Simulation summary

We ran DFT-HSE06 on the (001) surface of Hf4ZrC5 (I4/m) (9.2 Å film) and found that its D(E) averaged from about 0.2 eV below to about 0.2 eV above EF is 0.087 states/eV per atom.
When a neutral Hf vacancy (site 1 of 2) in Hf4CuGaC2 (P-6m2) (32-atom cell, from the pure elements) is calculated with mBEEF (remark: doubtful: it includes the strain energy of another functional's geometry), the formation energy E_f is 5.27 eV.
When a copper-for-titanium substitution in α-TiAu (1/16 substitution) is calculated with DFT-r2SCAN, the a is 3.328 Å, the c-axis lattice parameter is 6.047 Å, the doped-site bond distance d_avg, averaged over the 14 nearest neighbours is 2.968 Å and the change in cell volume per atom is -0.487 %.
When CuGeAsTe (R3m) is calculated with r2SCAN+SOC, the D(E) averaged from about 0.4 eV below to about 0.4 eV above EF is 0.266 states/eV per atom.